- alpha-As2Te3, point defect Sn(As), on the 4i site with 6 Te neighbours at a mean 2.87 Å: HSE06 hybrid DFT (remark: this method missed its lab check) q_max (stable charge states) 1 e, minimum stable charge state -1 e
- AlHMe2 adsorbed on Ir(111), with a quarter layer of O in fcc hollows (2×2), coverage 0.98 per nm², reacted: split into AlCH3 (on Ir and O), H (on Ir) and CH3 (on O), 1 Al-H and 1 Al-C bonds opened: rev-vdW-DF2 shortest bond length between an Al atom of the adsorbate and an Ir atom of the surface 2.51 angstrom
- dissociative electron capture by WI yielding W⁻ + I in the gas phase: B2GP-PLYP-D3(BJ)//ωB97X-D3(BJ) (remark: not checked against measurements; includes a large, rough spin-orbit shift) thermodynamic threshold (T = 0 K) 2.10 eV
- m-HfO2(-111) fluorinated to 18.3 F per nm², ligand transfer F* + NbCl5 → Cl* + NbFCl4, which hands Cl to a top Hf atom (originally bonded to 5 F and 3 O), 1.31 nm² cell: r²SCAN+rVV10 (remark: the product has a lower form; the starting site has a lower form; the surface is metastable, as it has a lower form) r(Cl–Hf) for the newly formed bond, product 2.52 angstrom